Cd4 Se1 Te4 Zn1 (I-4m2) | PET-MAD-S 1.6 (machine-learned potential) | lowest q = 0 optical phonon frequency ν_opt (minus sign if imaginary): 29.86 cm^-1
Si1 Zn3 Zr2 (Pmm2) | DFT-r2SCAN | DOS near EF (about ±0.2 eV): 0.411 states/eV per atom
Cu3 In2 Ti1 (P4/mmm) | DFT-PBEsol | mean atomic volume: 15.5 Å³/atom
Nb5 Pt1 (Cmmm) | DFT-PBEsol | density: 10.74 g/cm3 | average nearest-neighbor distance: 2.773 angstrom | unit-cell parameter a: 4.583 angstrom | unit-cell parameter b: 13.44 angstrom | c lattice constant: 3.310 angstrom | mean bond length between the Nb site and its 12 nearest neighbours: 2.940 angstrom
ZrTe2S (P21/m) | HSE06+D3(BJ) | computed band-gap energy: 0.00 eV
La3P2 (C2/m) | MACE-MPA-0 (machine-learned potential) | mean atomic volume: 32.1 Å³/atom
As2 Be2 Sr1 (P-3m1) | PET-MAD-S 1.6 (machine-learned potential) | lowest q = 0 optical phonon frequency ν_opt (minus sign if imaginary): 82.90 cm^-1
Al1 As4 B1 Ga1 In1 (Pm), under an applied pressure of 1.5 GPa | DFT-PBEsol | computed direct band gap: 0.341 eV
Hg2 Se4 Te1 Zn3 (R3m), (0001) biaxial strain, ε = -0.5% | DFT-HSE06 | computed direct band gap: 0.637 eV | strain energy: 0.419 meV atom⁻¹ | average of the two in-plane principal stresses (tension taken as positive): -0.500 GPa
Al1 Ge1 P1 Sr2 (P2₁/m) | DFT-r2SCAN | formation energy from the elements: -0.89 eV per atom
Cu2 Ta1 Ti3 V2 (Pmm2) | SevenNet-0 (machine-learned potential) | isotropic shear modulus μ (Hill approximation): 36.88 GPa | E_Hill: 102.0 GPa | highest zone-center phonon frequency of the computed cell: 289.9 cm^-1 | ΔE_mix vs. P42/mmc Ti₂VCu and P42/mmc Ta₂VCu: -5.272 meV atom⁻¹ | Poisson's ratio (Voigt–Reuss–Hill average): 0.383 | speed of sound (longitudinal, polycrystalline): 5.034 km s⁻¹
Mg1 Ta3 (P4/mmm) | PET-OMAD-S (machine-learned potential) | bulk modulus B0: 115 GPa